First-principles data

AlClI adsorbed on Al-terminated Al3Ta(110); rev-vdW-DF2; closest Al(ads)–Ta(surf) contact 2.61 Å; shortest bond from adsorbate Al to surface Al 2.89 Å; closest Cl(ads)–Al(surf) contact 2.64 Å; closest I(ads)–Al(surf) contact 3.08 Å; Al–Cl bond length in the adsorbate 2.23 Å; Al–I bond length in the adsorbate 2.60 Å